formula  space group  lab value  functional  result
CdI2-type MnO$_{2}$  -  MnO2 (phase not stated): density 5 g/cm³ (298 K), cohesive energy 1299.1 kJ/mol (enthalpy of atomisation at 298 K)  r2SCAN+rVV10  density 4.64 g/cm³; cohesive energy 5.04 eV/atom
BaZn3O4  P3121  -  r2SCAN+rVV10  density 5.99 g/cm³; energy above competing phases 32 meV/atom; cohesive energy 4.27 eV/atom
Ru3Al2Si2  I4/mmm  -  r2SCAN  density 7.51 g/cm³; energy above competing phases -16 meV/atom; cohesive energy 5.81 eV/atom; states at Fermi level 0.29 per eV per atom
TlInP$_{2}$  I$\bar{4}$2d, No. 122  -  r2SCAN+rVV10  density 6.00 g/cm³; energy above competing phases 110 meV/atom; cohesive energy 3.11 eV/atom